DD-r2SCAN run on wurtzite GaN, vacancy-F pair (Va(Ga)–Fᵢ), M_tot = 2 μ_B at q = 0, M_tot = 1 μ_B at q = -1 (remark: the same atoms are lower as another defect; the spin is unsure) finished: generalised configuration coordinate offset ΔQ between the 0 and -1 charge states = 1.97 amu^½ Å, largest shift in atomic position between the relaxed 0 and -1 charge states = 0.22 angstrom